InGaZnO₄ (amorphous), O atom (bonded to 2 In and 1 Ga; 3.77 Å from the defect) at an O vacancy holding one H (charge -1; as H on metal; the missing O was bonded to 2 Ga and 1 Zn; nearest metals Zn at 1.6 Å, Ga at 1.8 Å, Ga at 1.9 Å, Zn at 3.2 Å and In at 3.3 Å) by r²SCAN (remark: such values missed their lab check; a learned potential made the glass; it may ionize in a larger cell; metals trap two of the electrons, and in HSE06 such forms are almost never as stable as charge +1) -> ¹⁷O quadrupolar coupling constant C_Q 5.06 MHz, EFG asymmetry parameter η 0.46